crystal, symmetry, method, bulk modulus [GPa]
RuIrNi2Si8, P4/mmm, PET-OMat-S (machine-learned potential), 153
AuCuGa2TeSe3, Cm, GGA-PBEsol, 64
La2PbTiO6, R-3, MACE-MPA-0 (machine-learned potential), 97
AlB4P5, R3m, GGA-PBEsol, 131
Ba2Ca4HfO8, I4/mmm, MACE-MPA-0 (machine-learned potential), 87
Ti2MoB6, P6/mmm, MACE-MPA-0 (machine-learned potential), 291
MgAgCu2, P4/mmm, PET-OMat-S (machine-learned potential), 93
ZnCdP4, Pc, SevenNet-0 (machine-learned potential), 48